Simulation summary

At the r2SCAN level, a complex of Hf at the Al position and an O self-interstitial in sapphire (aluminum oxide) (C1 geometry, q = +1) shows a length of the defect's O-O bond of 1.420 Å and a net integrated spin magnetization of 0 Bohr magnetons. At the r²SCAN+rVV10 level, an O atom (bonded to O and Si of the surface; accepting an H bond from O) of adsorbed atomic O on trimethylsilylated α-cristobalite SiO$_2$(101) (2.4 OSiMe3/nm², 2.4 OH/nm²) (coverage 0.61 × 10¹⁴ cm⁻²) (remark: one of several forms of this termination; at best metastable, as a reacted form is lower; a bond of the surface opens) shows an O–O bond distance to the substrate surface of 1.49 Å, an oxygen–silicon bond distance to the surface of 1.68 Å, a H···A hydrogen-bond length (accepted from O) of 2.24 Å and a vertical distance above the highest heavy atom of the adsorbate-free surface of -4.0 Å.